{"compound": "ZrSe", "space_group": "P63/mmc, no. 194", "method": "MACE-MPA-0 (machine-learned potential)", "softest optical mode frequency at q = 0 (negative if unstable) [1/cm]": 133.8}
{"compound": "Heusler Co2MnGa", "space_group": "Fm-3m, no. 225", "method": "PBE", "softest optical mode frequency at q = 0 (negative if unstable) [1/cm]": 221.4}